r2SCAN predicts that hexagonal NbOsRb2O6 (P-6m2) has a density of 6.35 g/cm³ and a cohesive energy of 5.33 eV/atom.
r2SCAN gives monoclinic Lu2RbF7 (C2/c) a density of 5.99 g/cm³ and a cohesive energy of 5.65 eV/atom.